EAM (force field) predicts that Al3Cu12Ti [Fmm2, orthorhombic] (-1% strain applied along the [100] axis) (remark: doubtful: it relaxed to a cell whose proportions differ from the given one's by over 8%) has a cell volume per atom of 13.3 Å^3/atom.
PBEsol predicts that Ag3C6LiNa2 [R32, rhombohedral] has a cell volume per atom of 19.7 Å^3/atom.
rev-vdW-DF2 predicts that AgF6GaSn [P3, trigonal] (-0.75% (0001) biaxial strain) has a strain energy Es of 0.687 meV per atom and a mean in-plane stress σ∥ (positive = tensile) of -0.728 GPa.
r2SCAN predicts that Ag2CeN2 [P-3m1, trigonal] (-2.4% (0001) biaxial strain) has a calculated VBM–CBM gap of 0.00 eV.